Calculated properties

Q: What does PET-MAD-S 1.6+D3(BJ) (machine-learned potential) give for ScBa2TaO6 [Amm2, orthorhombic]?
A: The average volume per atom is 13.9 Å3/atom.

Task: estimate the r2SCAN meta-GGA result for chalcopyrite zinc silicon nitride.
Answer: me* 0.35 m_e

Q: What does PET-MAD-S 1.6 (machine-learned potential) give for MgZnGeSe4 [I-4, tetragonal] (remark: without LO-TO splitting)?
A: The maximum zone-center phonon frequency (no LO-TO splitting) is 282 cm⁻¹.

Q: What does r2SCAN+D3(BJ) give for germanium monohydride (GeH) [R-3m, rhombohedral]?
A: The crystal density is 3.727 g/cm³, the average nearest-neighbor distance is 1.531 Å, the lattice constant a is 4.025 Å and the mean radius of the first coordination shell around the germanium site is 1.531 Å.

Task: estimate the DFT (PBEsol) result for NbAg5 [P4/mmm, tetragonal].
Answer: bulk modulus 134 GPa

Task: estimate the BLYP result for Mn3ZnC [Pm-3m, cubic] ((110) plane strained biaxially by -2.4%).
Answer: magnetization M 1.41 Bohr magnetons per atom
In experiments on unstrained Mn3ZnC (perovskite, Pm-3m), the saturation moment per atom is 0.6 μB.

Q: What does PET-OMat-S (machine-learned potential) give for Sc6Bi3SbTe2 [C2, monoclinic]?
A: The average volume per atom is 26.6 Å3/atom.

Q: What does PET-OMat-S (machine-learned potential) give for MoRh3Al2 [P4/mmm]?
A: The average volume per atom is 13.9 Å3/atom.